{"formula": "monoclinic Al5Rh2Ti", "sg": "Cm", "xc": "GGA-PBEsol", "volume [Å³ per atom]": 14.7}
{"formula": "CuInSnTeSe3", "sg": "P1", "case": "-2.4% uniaxial strain along [010]", "xc": "PET-OMat-S (machine-learned potential)", "volume [Å³ per atom]": 28.9}
{"formula": "monoclinic CrTa7", "sg": "C2/m", "xc": "GGA-PBEsol", "volume [Å³ per atom]": 16.9}
{"formula": "rhombohedral GdOH", "sg": "R-3m", "case": "-1.5% (0001) biaxial strain", "xc": "MACE-MPA-0 (machine-learned potential)", "volume [Å³ per atom]": 13.1}
{"formula": "hexagonal Zn5Mo", "sg": "P-62m", "xc": "GGA-PBEsol", "volume [Å³ per atom]": 14.0}
{"formula": "Cd3Be5S4Se4", "sg": "P3m1", "xc": "GGA-PBEsol", "volume [Å³ per atom]": 19.2}
{"formula": "cubic IrCo3Ti4Sb4", "sg": "P-43m", "xc": "GGA-PBEsol", "volume [Å³ per atom]": 17.1}
{"formula": "rhombohedral SnCoO3", "sg": "R-3", "case": "uniaxial [0001] strain of -2%", "xc": "HSE", "volume [Å³ per atom]": 11.3}